compound & symmetry & functional & remark & potential of zero charge (r2SCAN) [V] & double layer capacitance per unit area, Cdl, from r²SCAN [μF/cm²] \\
\hline
In3Te2 & P-3m1, trigonal & r²SCAN & on (0001) & 0.31 & 13.0 \\